First-principles data

Within r²SCAN, ordered Mg0.25Cd0.5Zn0.25Se [P3m1] is found to have a wavenumber of the lowest-lying optical phonon at the Brillouin zone centre (negative if imaginary) of 28.53 cm^-1, a lattice thermal conductivity at room temperature, averaged over x, y and z of 4.942 W/(m K), an in-plane (⊥ c) lattice thermal conductivity at room temperature of 5.417 W/(m K) and an average κL at room temperature (isotopically pure) of 5.072 W/(m K).
Within PBEsol+D3(BJ)-ATM, ordered MgTe0.25Se0.75 [Pm-3m] (-2% biaxial strain in the (111) plane) is found to have a wavenumber of the lowest-lying optical phonon at the Brillouin zone centre (negative if imaginary) of 48.19 cm^-1.
Within PBEsol, SiSe2 [Pa-3] is found to have a wavenumber of the lowest-lying optical phonon at the Brillouin zone centre (negative if imaginary) of 33.46 cm^-1.
Within PBEsol, Li2Al2SSe3 [C2] is found to have a wavenumber of the lowest-lying optical phonon at the Brillouin zone centre (negative if imaginary) of 78.57 cm^-1, a relative permittivity εr (electronic contribution, averaged over directions) of 4.949 and a mean long-wavelength refractive index of 2.225.
Within PBEsol, ZrNb3C4 [I4/mmm] is found to have a wavenumber of the lowest-lying optical phonon at the Brillouin zone centre (negative if imaginary) of 165.1 cm^-1, an ab-plane electron-phonon resistivity at room temperature of 20.63 μΩ cm, a ρph(300 K) along c of 25.67 μΩ cm, an electron-phonon interaction constant lambda of 0.735 and a 300 K electron mean free path of 4.277 nm.
Within PBEsol, Ti3Ag [Pm-3n] (-3% biaxial strain in the (001) plane) is found to have a wavenumber of the lowest-lying optical phonon at the Brillouin zone centre (negative if imaginary) of 119.3 cm^-1.
Within HISS, InGa3As4 [Pmm2] (+1% biaxial strain in the (010) plane, other dimensions held) is found to have a wavenumber of the lowest-lying optical phonon at the Brillouin zone centre (negative if imaginary) of 66.63 cm^-1.
Within EAM (force field), FePdPt2 [P4/mmm] (+1.5% uniaxial strain along [110], other dimensions held) is found to have a wavenumber of the lowest-lying optical phonon at the Brillouin zone centre (negative if imaginary) of 109.2 cm^-1.
Within PET-OMat-S (machine-learned potential), BaSr2S3 [Immm] is found to have a wavenumber of the lowest-lying optical phonon at the Brillouin zone centre (negative if imaginary) of 82.06 cm^-1.
LaNi3Cu2 [P6/mmm] (+2.4% biaxial strain in the (0001) plane, other dimensions held) was studied in PET-OMat-S (machine-learned potential), where its wavenumber of the lowest-lying optical phonon at the Brillouin zone centre (negative if imaginary) equals 48.50 cm^-1.
Within r²SCAN, pyrite-type SiN2 is found to have a wavenumber of the lowest-lying optical phonon at the Brillouin zone centre (negative if imaginary) of 418.6 cm^-1, a relative permittivity εr (electronic contribution, averaged over directions) of 5.204, a mean long-wavelength refractive index of 2.281 and a refractive index difference ne − no of 0.000.
Ba3Ti2O7 [Fmm2] (-1.5% uniaxial strain along [010]) was studied in PBEsol, where its wavenumber of the lowest-lying optical phonon at the Brillouin zone centre (negative if imaginary) equals 77.84 cm^-1, its relative permittivity εr (electronic contribution, averaged over directions) equals 5.432 and its mean long-wavelength refractive index equals 2.331.
Y3Ir2CuAl3 [P-62m] was studied in MACE-MPA-0 (machine-learned potential), where its wavenumber of the lowest-lying optical phonon at the Brillouin zone centre (negative if imaginary) equals 68.36 cm^-1.
BeZn2STe2 [P6_3mc] was studied in PBEsol, where its wavenumber of the lowest-lying optical phonon at the Brillouin zone centre (negative if imaginary) equals 29.84 cm^-1, its lattice thermal conductivity at room temperature, averaged over x, y and z equals 9.824 W/(m K), its in-plane (⊥ c) lattice thermal conductivity at room temperature equals 11.30 W/(m K), its lattice thermal conductivity parallel to c (300 K) equals 6.865 W/(m K) and its average κL at room temperature (isotopically pure) equals 10.27 W/(m K).
Within r²SCAN, MgAgCl3 [R-3] (+1.5% biaxial strain in the (0001) plane) is found to have a wavenumber of the lowest-lying optical phonon at the Brillouin zone centre (negative if imaginary) of 34.34 cm^-1, a relative permittivity εr (electronic contribution, averaged over directions) of 3.250, a mean long-wavelength refractive index of 1.803 and a refractive index difference ne − no of -0.022.
PtNi3O6 [R3] was studied in MACE-MPA-0 (machine-learned potential), where its wavenumber of the lowest-lying optical phonon at the Brillouin zone centre (negative if imaginary) equals 154.7 cm^-1.
SrMgPO4F [C2/c] (on the lattice of CaMgPO4F) was studied in PBEsol, where its wavenumber of the lowest-lying optical phonon at the Brillouin zone centre (negative if imaginary) equals 35.34 cm^-1, its relative permittivity εr (electronic contribution, averaged over directions) equals 2.820 and its mean long-wavelength refractive index equals 1.679.
Within PET-MAD-S 1.6 (machine-learned potential), Ir5Pt [Cmmm] is found to have a wavenumber of the lowest-lying optical phonon at the Brillouin zone centre (negative if imaginary) of 99.03 cm^-1.
YbCo2 [Fd-3m] (+1% biaxial strain in the (001) plane) was studied in SevenNet-0 (machine-learned potential), where its wavenumber of the lowest-lying optical phonon at the Brillouin zone centre (negative if imaginary) equals -62.08 cm^-1.
Nb3Cr [P4/mmm] was studied in HSE06, where its wavenumber of the lowest-lying optical phonon at the Brillouin zone centre (negative if imaginary) equals 121.3 cm^-1.
ordered Ge0.75Sn0.25C [Pm] was studied in r²SCAN, where its wavenumber of the lowest-lying optical phonon at the Brillouin zone centre (negative if imaginary) equals 66.72 cm^-1.
RbTl2NbSe4 [I-42m] (at 3 GPa) was studied in r²SCAN, where its wavenumber of the lowest-lying optical phonon at the Brillouin zone centre (negative if imaginary) equals 24.35 cm^-1.
Within CHGNet 0.3.0 (machine-learned potential), RbNaCdF6 [P312] (+1.5% shear strain between [11-20] and [0001]) is found to have a wavenumber of the lowest-lying optical phonon at the Brillouin zone centre (negative if imaginary) of 16.88 cm^-1.
Within r²SCAN, Sr2IrH5 [I4mm] (+1.2% uniaxial strain along [001]) is found to have a wavenumber of the lowest-lying optical phonon at the Brillouin zone centre (negative if imaginary) of 113.6 cm^-1.